| Formula | Symmetry | Method | Remark | Energy relative to the Pmmn ordering [meV atom⁻¹] |
|---|---|---|---|---|
| AsLa$_2$Se | Fmmm | HISS | doubtful: it includes the strain energy of another functional's geometry | -2.315 |
| MoNbS4 | Pmma | HSE06+D3(BJ) | doubtful: it includes the strain energy of another functional's geometry | 1.512 |